DFT results

hexagonal Ru [No. 194], atomic sulfur adsorbed on the (0001) surface, unreconstructed vicinal (01-19) surface, close-packed A-type step (square microfacet), alternating A and B steps, average terrace width 10.5 Å, one S per 8.1 Å of step length / RPBE on rescaled PBEsol geometries (remark: the same calculation in r2SCAN+rVV10 missed its lab check) / step-edge binding energy E$_b$ (most favourable terrace site to most favourable step site, positive for attraction to the step): 0.17 eV / change in step energy per unit length on moving S from the terrace to the step: -21 meV/Å / log10 enrichment factor of the preferred step site over the preferred terrace site from dilute-limit Boltzmann statistics at 25 °C: 2.9 / log10 enrichment factor of the preferred step site over the preferred terrace site from dilute-limit Boltzmann statistics at 200 °C: 1.8 / log10 enrichment factor of the preferred step site over the preferred terrace site from dilute-limit Boltzmann statistics at 400 °C: 1.3
cubic Cu [No. 225], magnesium impurity atom on the (100) facet, on unreconstructed stepped (9 -1 1) with 11.4 Å terraces and step edges parallel to [011], one Mg every 7.6 Å along the step direction / r²SCAN+rVV10 on rescaled PBEsol geometries (remark: this method missed its lab check; the binding is too near zero to tell its sign) / step-edge binding energy E$_b$ (most favourable terrace site to most favourable step site, positive for attraction to the step): -0.01 eV / change in step energy per unit length on moving Mg from the terrace to the step: 1 meV/Å / log10 enrichment factor of the preferred step site over the preferred terrace site from dilute-limit Boltzmann statistics at 25 °C: -0.2 / log10 enrichment factor of the preferred step site over the preferred terrace site from dilute-limit Boltzmann statistics at 200 °C: -0.1 / log10 enrichment factor of the preferred step site over the preferred terrace site from dilute-limit Boltzmann statistics at 400 °C: -0.1
cubic TiN [No. 225], atomic hydrogen adsorbed on the (100) surface, on unreconstructed stepped (501) with 10.5 Å terraces and step edges parallel to [010], one H every 8.4 Å along the step direction / r²SCAN+rVV10 on rescaled PBEsol geometries (remark: this method missed its lab check; a single point with large forces left, so relaxing it would change the energy) / step-edge binding energy E$_b$ (most favourable terrace site to most favourable step site, positive for attraction to the step): 1.00 eV / change in step energy per unit length on moving H from the terrace to the step: -118 meV/Å / log10 enrichment factor of the preferred step site over the preferred terrace site from dilute-limit Boltzmann statistics at 25 °C: 17.0 / log10 enrichment factor of the preferred step site over the preferred terrace site from dilute-limit Boltzmann statistics at 200 °C: 10.7 / log10 enrichment factor of the preferred step site over the preferred terrace site from dilute-limit Boltzmann statistics at 400 °C: 7.5